Calculated properties

When Pd2PtTe2 (Ibam) is calculated with r²SCAN, the states at the Fermi level per eV per atom of its element (Pd 4d) is 0.48, the states at the Fermi level per eV per atom of its element (Pt 5d) is 0.64, the states at the Fermi level per eV per atom of its element (Te 5s) is 0.068 and the states at the Fermi level per eV per atom of its element (Te 5p) is 0.66.

When BaB2Se6 (Cmce, #64) is calculated with r²SCAN, the field gradient Vzz (Ba) is -7.36 ×10²¹ V/m², the field gradient's asymmetry (Ba) is 0.28, the quadrupole coupling size (Ba) is 42.0 MHz, the highest NQR line (Ba) is 21.3 MHz, the field gradient Vzz (B) is 0.143 ×10²¹ V/m² and the field gradient's asymmetry (B) is 0.96.

We ran r²SCAN on KCuMgS2 (P2/c) and found that its energy above hull is 21 meV/atom, its cohesive energy is 3.65 eV/atom and its density is 2.69 g/cm³.

We ran r²SCAN on ScFe4Sn (F-43m, #216) and found that its plasma frequency is 3.12 eV, its rms Fermi velocity is 1.94 ×10⁵ m/s, its resistivity times mean free path is 12.6 ×10⁻¹⁶ Ω m² and its spin polarisation of current is 57 %.

When KTaOI4 (C2, #5) is calculated with r2SCAN+SOC, the valence spin splitting is 28 meV, the conduction spin splitting is 14 meV and the conduction spin splitting coefficient α is 0.16 eV Å.

When CsCuGaF6 (Imma, #74) is calculated with r²SCAN, the energy above hull is 0.0 meV/atom, the cohesive energy is 4.06 eV/atom and the density is 4.63 g/cm³.

We ran r²SCAN on KLa2OsO6 (P21/c, #14) and found that its mean Bader charge (K) is 0.81 e, its mean Bader charge (La) is 2.16 e, its mean Bader charge (Os) is 2.31 e and its mean Bader charge (O) is -1.24 e.

We ran HSE on K2PdCl2F4 (I4/mmm, #139) and found that its computed band gap is 2.86 eV.

We ran r²SCAN on Au12In3Al (P4/mmm) and found that its interband ε2 (3 eV) is 7.0 and its interband ε2 (5 eV) is 4.9.

When CsIn5S8 (C2/m, #12) is calculated with r2SCAN shifted to the HSE06 gap, the refractive index at 589 nm (at 35° from a) is 2.70, the refractive index at 589 nm (along b) is 2.71 and the refractive index at 589 nm (at 22° from c) is 2.75.

We ran r²SCAN on SrRh6Sn3Si (P-6m2, #187) and found that its unscreened plasma energy of free electrons is 3.19 eV, its least unscreened plasma energy over polarisations is 2.97 eV, its lowest plasmon is 15.74 eV, its plasmonic quality −ε1/ε2 at 633 nm is 0.06, its sunlight absorbed by an opaque piece is 43 % and its daylight through a 10 nm film is 24 %.

When Rb4BeSb2 (R-3m) is calculated with r2SCAN+rVV10, the nearest neighbours (Be–Sb) is 2.27 Å, the nearest neighbours (Rb–Sb) is 3.66 Å and the nearest neighbours (Rb–Be) is 3.68 Å.

When Ca5GeSb2 (Pnma, #62) is calculated with r2SCAN+rVV10, the hole mass (along a) is 0.29 m_e, the hole mass (along c) is 1.1 m_e and the hole mass (along b) is 3.2 m_e.

We ran r²SCAN on RbLiPa2S5 (I4/mcm, #140) and found that its effective density of valence states at 300 K is 1.4e+20 per cm³, its distance to the next valence band of its spin is 0.09 eV and its distance to the valence top of the other spin is 1.61 eV.

We ran r²SCAN on MgAg6Sn (P4/mmm) and found that its mean Bader basin volume (Mg) is 6.3 Å³, its mean Bader basin volume (Ag) is 19.7 Å³ and its mean Bader basin volume (Sn) is 20.2 Å³.

When MgMnP2O7 (P-1, #2) is calculated with r2SCAN+U, the elastic constant (C11) is 171 GPa, the elastic constant (C12) is 108 GPa, the elastic constant (C13) is 87.8 GPa, the elastic constant (C22) is 241 GPa, the elastic constant (C23) is 60.2 GPa and the elastic constant (C33) is 187 GPa.

When Sc2Nb4Al3C3 (C2/c) is calculated with r²SCAN, the nearest neighbours (Nb–C) is 2.15 Å, the nearest neighbours (Sc–C) is 2.32 Å and the nearest neighbours (Al–Al) is 2.76 Å.

When Zr2TlC (P63/mmc) is calculated with r²SCAN, the resistivity times mean free path along worst axis is 71.5 ×10⁻¹⁶ Ω m².

When K3Lu(PO4)2 (P21/m, #11) is calculated with r²SCAN, the formation energy is -2.80 eV per atom.

When kieserite-type MnSeO4·H2O is calculated with r2SCAN+U shifted to the HSE06 gap, the refractive index at 589 nm (at 53° from c) is 1.68, the refractive index at 589 nm (along b) is 1.72 and the refractive index at 589 nm (at 27° from a) is 1.78.

When V2CoB2 (P4/mbm, #127) is calculated with r²SCAN, the volume is 9.3 Å³ per atom.

We ran r2SCAN+rVV10 on MnSbS2Cl (Pnma) and found that its bulk modulus is 43 GPa.

We ran r2SCAN+rVV10 on SrRhPdBi2 (P21/m) and found that its nearest neighbours (Rh–Bi) is 2.69 Å, its nearest neighbours (Pd–Bi) is 2.71 Å and its nearest neighbours (Sr–Rh) is 3.23 Å.

We ran r2SCAN+U on BaEu2NiO5 (Immm, #71) and found that its bulk modulus is 133 GPa.

When Ba2PdPt3Ga4 (P-4m2, #115) is calculated with r²SCAN, the reflectance (450 nm) is 45 %, the reflectance (550 nm) is 61 %, the reflectance (633 nm) is 62 % and the reflectance (650 nm) is 63 %.

We ran r²SCAN on SrMgAgSn2 (I-4m2, #119) and found that its wavelength (dip in reflectance) is 410 nm and its reflectance (dip in reflectance) is 42 %.

We ran r2SCAN+rVV10 shifted to the HSE06 gap on CsRbTiTe3 (C2/m) and found that its refractive index at long wavelengths is 2.33, its electronic permittivity is 5.44, its refractive index at 589 nm is 2.76, its birefringence at long wavelengths is 0.231, its birefringence at 589 nm is 1.066 and its onset of direct absorption at 1 per μm is 1.72 eV.

We ran r²SCAN on NaLi2GdBi2 (P-3m1, #164) and found that its distance to the next valence band of its spin is 0.22 eV.

We ran r²SCAN on V5Si (Cmmm, #65) and found that its resistivity times mean free path along worst axis is 18.8 ×10⁻¹⁶ Ω m².

When Y2AuZn7 (P-4m2, #115) is calculated with r²SCAN, the field gradient Vzz (Y) is 2.93 ×10²¹ V/m² and the field gradient's asymmetry (Y) is 0.09.

We ran r²SCAN on Sr5Zn2Al (I4/mcm, #140) and found that its nearest neighbours (Zn–Zn) is 2.43 Å, its nearest neighbours (Sr–Zn) is 3.39 Å and its nearest neighbours (Sr–Al) is 3.51 Å.

When Mg6Pd (Cmcm, #63) is calculated with r²SCAN, the elastic constant (C44) is 39.5 GPa, the elastic constant (C55) is 19.2 GPa and the elastic constant (C66) is 31.5 GPa.